| crystal | space group | system | functional | remark | result |
|---|---|---|---|---|---|
| intermediate in the gas-phase exchange of ligands between SiF<sub>4</sub> and Al(CH<sub>3</sub>)<sub>2</sub>Cl to give SiClF<sub>3</sub> and Al(CH<sub>3</sub>)<sub>2</sub>F | - | singlet, with both the old and the new bonds | ωB97X-D3(BJ) | - | Si-F distance (bond that the reaction breaks) 1.90 Å; Si-F Mayer bond order (bond that the reaction breaks) 0.55; Al-Cl distance (bond that the reaction breaks) 2.38 Å; Al-Cl Mayer bond order (bond that the reaction breaks) 0.49; Si-Cl distance (bond that the reaction forms) 2.16 Å; Si-Cl Mayer bond order (bond that the reaction forms) 0.87 |
| regular Ge-Ge bonding site near the interface of Ge(001) with GeO<sub>2</sub> | - | 1.1 Å into the Ge from interface 1, total charge 0, reaction: Ge-Ge + H2 → Ge-H + H-Ge | r2SCAN | one path at one site in one model; the reactants have a lower arrangement; not checked against measurements | forward barrier 2.12 eV; reaction energy (final less initial state) 0.62 eV |
| O vacancy occupied by a single H atom in amorphous In-Ga-Zn-O (In:Ga:Zn = 1:3:6) | - | charge -1, with H bonded to Zn at 1.62 Å, Ga at 1.88 Å, and 2.55 Å from the nearest O | r2SCAN | a learned potential made the glass; this method's wavenumbers just missed their lab check | highest harmonic wavenumber of H 1679 cm-1; Bader charge of H -0.47 e |
| Nb<sub>2</sub>N | #162 | aluminum on the nitrogen site, the lowest of the inequivalent sites, rich limits set by the pure elements or spontaneous vacancies, ignoring other compounds | PBEsol on r²SCAN geometries | not checked against measurements | solution energy (Nb-rich, Al from bulk Al) 3.74 eV; solution energy (N-rich, Al from bulk Al) 6.95 eV |
| interstitial Li atom in fluorinated silicate glass (SiOF) containing 7% F | - | charge +1, mean over cells | r2SCAN | not checked against measurements; the glass is a bond-switching model | barrier to migrate 10 Å from its lowest site 0.68 eV |
| amorphous Ga-Zn oxide (Ga:Zn = 1:2) | - | O atom (bonded to 1 Ga and 3 Zn; to 1 Ga and 2 Zn without the defect; 3.13 Å from the defect) at an O vacancy (charge 0; the missing O was bonded to 2 Ga and 2 Zn; nearest metals Ga at 1.6 Å, Ga at 1.7 Å, Zn at 2.6 Å, Zn at 2.8 Å and Zn at 3.3 Å) | LAK on r²SCAN geometries | such values missed their lab check; a learned potential made the glass; includes a lasting rearrangement of the glass | quadrupole coupling C_Q of ¹⁷O -1.87 MHz |
| O-assisted conversion of the EtCp ligand on Rh(211) (EtCp* + O* → cyclo[C(CHCH<sub>3</sub>)CHCHCHCH]* + OH*) | - | - | harmonic transition-state theory on optB88-vdW//rev-vdW-DF2 | the same calculation in rev-vdW-DF2 missed its lab check on barriers | log10 of the forward rate constant in s⁻¹ (200 °C, per site at unit coverages) 1.8; log10 of the forward rate constant in s⁻¹ (300 °C, per site at unit coverages) 3.6; log10 of the forward rate constant in s⁻¹ (400 °C, per site at unit coverages) 5.0; log10 of the backward rate constant in s⁻¹ (300 °C, per site at unit coverages) -0.4 |
| scission of surface-bound CHCHCCHC into surface-bound CHCCHC and CH on Co(0001) | - | - | RPBE//rev-vdW-DF2 | - | activation barrier from the adsorbed reactant 1.21 eV |
| suspended 2-cation-layer-thick TiO<sub>2</sub> membrane cut parallel to the (112) plane of anatase (I41/amd) | - | bare | r²SCAN on r²SCAN+rVV10 geometries | not checked against measurements; the film left that phase as it relaxed, and what it became depends on the search; these methods wrongly put other TiO2 phases below rutile | energy relative to the bulk rutile (P42/mnm) phase 621.3 meV per cation |
| tetragonal (P42/nmc) HfO2 with Sc on 6.25% of the cation sites and compensating vacancies on 1.56% of the O sites | - | clamped to the polar phase's (111) plane at +1% biaxial strain, in its own lowest orientation, one quasi-random Hf30Sc2O63 cell | r²SCAN+rVV10 | this method missed its lab check; the tetragonal cell is distorted, and is tetragonal only on average | mean static permittivity (at fixed strain) 29.7; static permittivity normal to the film (at fixed strain, with its fourfold axis at about 55° to the film's normal) 30.6; lowest principal static permittivity (at fixed strain) 19.9; middle principal static permittivity (at fixed strain) 33.4; highest principal static permittivity (at fixed strain) 36.0 |
| α-PbO<sub>2</sub>-type TiO<sub>2</sub> supercell (16 formula units) containing 2 B on the Ti sublattice and 1 oxygen vacancy | - | lowest arrangement found, stress-free, space group P1 | HSE06 on r²SCAN+rVV10 geometries | not checked against measurements; the α-PbO2-type cell's phonons weren't tested | theoretical band gap 4.23 eV |
| Rh(CO)(a) → Rh(a) + CO(a) on the RhAl(110) surface terminated by both Al and Rh | - | - | rev-vdW-DF2 | this method puts whole depositions too far uphill | reaction energy (each species adsorbed separately) 0.17 eV |
| gaseous NiF(dmamp)⁺ | - | doublet, cation of: (1-dimethylamino-2-methyl-2-propoxo)fluoronickel | PBE0-D3(BJ)//ωB97X-D3(BJ) | - | electronic energy of the quartet relative to the doublet 0.45 eV |
| beta-Ga<sub>2</sub>O<sub>3</sub> | #12 | gallium interstitial, charge +2, spin 1/2, about Cs symmetry, nucleus: Ga with 4 O at 1.82 to 2.13 Å and 1 Ga at 2.49 Å, part of the defect and with the most spin | r²SCAN on HSE06 geometries | this charge is never the stable one | quadrupole coupling eQVzz/h of ⁶⁹Ga -18.2 MHz; net spin on the atom (in its Voronoi cell) 0.269 electrons |
| beta-Si<sub>3</sub>N<sub>4</sub> | - | interstitial oxygen, net spin 0 μB at charge 0 and 1 μB at charge -1 | HSE06 | a lower electronic state was found; one charge is never the lowest (negative U); such values missed their lab check | relaxation energy (charge 0, from the geometry of charge -1) 2.68 eV; Huang Rhys factor (charge 0, from the geometry of charge -1) 28; effective phonon energy (charge 0, along the 0/-1 configuration coordinate) 94 meV; effective phonon energy (charge -1, along the 0/-1 configuration coordinate) 55 meV |
| clean (10-10) surface of AlN | - | O atom (in C2H5O; bonded to C, and to Al of the surface) of reacted EtOH (split into C2H5O (on Al) and H (on N)), coverage 1.08 per nm² | HSE06 ΔSCF on r²SCAN+rVV10 geometries | its lab check passed, but had no case like this; other products may be lower | core-level O 1s binding energy (from the vacuum level of the adsorbate-free surface, calibrated to one measured line) 535.48 eV |
| oxygen vacancy (V_O) close to the interface between amorphous HfO<sub>2</sub> and amorphous InGaZn<sub>4</sub>O<sub>7</sub> | - | 5.4 Å into the amorphous HfO2 from interface 1, at a site bonded to 3 Hf, Fermi level at the VBM of amorphous InGaZn4O7, against O2 molecules | HISS | one site in one model; the defect moves or rebonds away from this site; not converged with the cell's size; a lower structure may be missing; not checked against measurements | formation energy (charge +2) -3.20 eV |
| the gas-phase dissociative ionization e⁻ + Au(PH3) → Au⁺ + PH3 + 2 e⁻ | - | - | CCSD(T)//ωB97X-D3(BJ) | not checked against measurements | thermochemical threshold energy at 0 K 10.02 eV |
| the reaction C2H4* → CH2CH* + H* on W(110) | - | - | r²SCAN+rVV10//rev-vdW-DF2 | not checked against measurements | reaction energy (each species adsorbed separately) -0.75 eV |
| Cl-adsorbed RhSi(011) (MnP-type, Si-terminated, axes b < a < c) | - | 1.58 nm² cell | optB88-vdW//rev-vdW-DF2 | not checked against measurements; the surface itself rearranges; at best metastable in rev-vdW-DF2; may be far too high, as forms that rebuild the surface were set aside | mean formation energy per adsorbate (10.7 per nm², against Cl2(g)) -1.69 eV; mean formation energy per adsorbate (11.4 per nm², against Cl2(g)) -1.49 eV |
| (OH + H)/Si(100)-(2×1) (1 OH and 1 H per dimer, all OH on the same side of the row) | - | reaction Si-H* + SiMe3(NMe2) → Si-SiMe3* + HNMe2 (SiMe3(NMe2) = (dimethylamino)trimethylsilane), 1.18 nm² cell | HSE06-D3(BJ)//r²SCAN+rVV10 | not checked against measurements | reaction energy (from the separated reactants to the adsorbed products) -0.47 eV; reaction energy (from the separated reactants to the separated products) -0.15 eV; desorption energy of the gaseous product 0.32 eV |
| amorphous InGaZnO4 of low density (5.24 g/cm³) | - | In atom (with a share of the trapped electrons; neighbours O at 2.12, 2.29 and 2.41 Å; nearest metal Ga at 3.07 Å; 4.04 Å from the defect) at interstitial H (charge -1; as a hydroxyl; nearest metals Ga at 2.4 Å, Zn at 2.5 Å, Ga at 3.1 Å, Ga at 3.6 Å and Zn at 3.6 Å) | r2SCAN | such values missed their lab check, which had only other elements; a learned potential made the glass; it may ionize in a larger cell; metals trap two of the electrons, and in HSE06 such forms are almost never as stable as charge +1; includes a lasting rearrangement of the glass | quadrupole coupling C_Q of ¹¹⁵In -295 MHz; field-gradient asymmetry η 0.75 |
| zinc-blende SiC | - | lanthanum on the carbon site | HSE06 | not converged with the cell's size; a less sure level; may be too deep; less sure for a partly filled d or f shell; a charge may not be stable; not checked against measurements | transition level above valence band (+1/0) 1.83 eV; transition level below conduction band (+1/0) 0.39 eV |
| two-atom system of uncharged F and Te in free space | - | lowest electronic state found, positive if the Te end is positive | scalar-relativistic r²SCAN | - | dipole moment (1.8 Å apart) 1.27 D |
| gaseous Sb2Cl10 in the saturated vapor over solid Sb2Cl10 (SMILES [Cl][Sb-]1([Cl])([Cl])([Cl])[Cl+][Sb-]([Cl])([Cl])([Cl])([Cl])[Cl+]1) | - | molecular crystal, space group P21/c, 4 formula units per primitive cell | rev-vdW-DF2 | this method missed its lab check on differences between like compounds; melting and decomposition are ignored; this functional's sublimation energies depend on the pseudopotentials | mole fraction (at the temperature where the vapor pressure is 1 Torr) 4.3e-07 |
| the gas-phase reaction SnBr4 + H2O → SnBr3(OH) + HBr | - | - | r²SCAN-D4//PBE0-D3(BJ) | not checked against measurements | reaction enthalpy at 298 K 68.5 kJ/mol |
| gaseous MoO2(C2H5)Cl | - | - | ωB97X-D3(BJ) | - | dipole moment 2.95 D |
| baddeleyite-type HfO<sub>2</sub> | - | copper on the hafnium site, net spin 1 μB at charge 0 and 2 μB at charge -1, in a metastable form at charge 0 | r2SCAN | the same atoms are lower as another defect; may be a broken-symmetry spin state; the spin is unsure; this method missed its lab check | transition level above valence band (0/-1) 0.07 eV; transition level below conduction band (0/-1) 4.51 eV |
| monoclinic HfO2(010) between W(110) electrodes | - | model's only Hf atom bonded to six O and one W in the monoclinic HfO2(010) in a stack | PBEsol on r²SCAN geometries | atoms' shifts narrowly missed their lab check; one small model of the interface; the shift's zero is unsure by a few tenths of an eV; the frozen core made Hf's shifts 21% too large in test molecules | initial-state Hf 4f binding-energy shift (relative to the mean line 3 to 5.5 Å from the metal in the monoclinic HfO2(010)) -0.13 eV |
| a free-standing (100) film of 6 cation layers cut from polar orthorhombic (Pca21) ZrO2 | - | polar axis c, with 1 H2O taken up on each face per 26 Å² cell | HSE06 on r²SCAN+rVV10 geometries | not checked against measurements; sensitive to the arrangement of H | magnitude of the difference between its faces' vacuum levels 0.00 eV; change in ionisation energy from the bare film (from the bulk band edge, mean of both faces) -0.60 eV |
| gas-phase reaction CH3C(O)OH + SiH(NH2)3 → H2 + Si(NH2)3(OC(O)(CH3)) | - | second reactant: a molecular model of a hydride on nitride; surface modeled: silicon nitride | transition-state theory with Eckart tunneling on ωB97M-V//ωB97X-D3(BJ) | not checked against measurements | log10 of the rate constant in cm³ molecule⁻¹ s⁻¹ (100 °C, high-pressure limit) -25.8; log10 of the rate constant in cm³ molecule⁻¹ s⁻¹ (200 °C, high-pressure limit) -23.7; log10 of the rate constant in cm³ molecule⁻¹ s⁻¹ (300 °C, high-pressure limit) -22.3; log10 of the rate constant in cm³ molecule⁻¹ s⁻¹ (400 °C, high-pressure limit) -21.3 |
| the gas-phase dissociative ionization e⁻ + SiF2(OSiH3) → SiF(OSiH3) + F⁺ + 2 e⁻ | - | - | r²SCAN-D4//ωB97X-D3(BJ) | not checked against measurements | thermochemical threshold energy at 0 K 22.36 eV |